At the HISS level, near-interfacial H_i defect in an a-La$_{2}$O$_{3}$/a-HfO$_{2}$ stack (1.2 Å inside a-La$_{2}$O$_{3}$ from interface 1, coordinated by 1 O (q = +1) or 3 La (q = -1)) (remark: one site in one model; includes a wider rearrangement of the stack; not converged with the cell's size; the same calculation in HSE06 missed its lab check) shows a (+1/-1) charge transition level above the VBM of amorphous La$_{2}$O$_{3}$ of 3.55 eV.